Computed values

- Ge2As2Te5 (P3m1), P3m1-ordered, unlike-pair fraction 29%: DFT-LDA (remark: doubtful: it includes the strain energy of another functional's geometry) energy difference ΔE with respect to the P-3m1 arrangement having 29% dissimilar-atom pairs 1.619 meV per atom